Calculated properties

gas-phase dissociative ionization e⁻ + TeH(NHtBu) → TeH⁺ + NHtBu + 2 e⁻
functional: CCSD(T)//ωB97X-D3(BJ)
remark: not checked against measurements
thermochemical reaction threshold ΔE(0 K): 10.97 eV